DFT results

r2SCAN gives an O atom (bonded to 1 In and 2 Ga; to 2 In and 2 Ga without the defect; 2.91 Å from the defect) at an O vacancy holding one H (charge -1; as H on metal; the missing O was bonded to 2 In and 1 Ga; nearest metals Ga at 1.6 Å, In at 2.4 Å, In at 2.5 Å, Ga at 3.2 Å and Ga at 3.4 Å) in In-Ga-O in the amorphous phase (In:Ga at. ratio 1:2) (remark: such values missed their lab check; a learned potential made the glass; metals trap two of the electrons, and in HSE06 such forms are almost never as stable as charge +1; includes a lasting rearrangement of the glass) a ¹⁷O quadrupole coupling C_Q (eQV_zz/h) of 6.39 MHz and an asymmetry parameter of the nuclear quadrupole interaction of 0.34.